Simulation summary

formula	space group	case	functional	result
Mo3Al	Pm-3n	interstitial Cl, most stable site, Cl next to 3 Mo and 2 Al	DFT-r2SCAN	minimum Cl-Mo distance 2.19 Å; minimum Cl-Al distance 2.34 Å; distance from Cl to the nearest ideal Mo lattice site 1.75 Å
Cl-decorated Σ17 [001](530) symmetric tilt GB of bcc-Mo	-	Mo-site substitution, solute areal density 1.15 nm⁻²	DFT-r2SCAN	shortest Cl–Mo interatomic distance 2.40 Å; Q_Bader of solute Cl -0.84 e; grain boundary expansion relative to the clean boundary, measured along the boundary normal 0.00 Å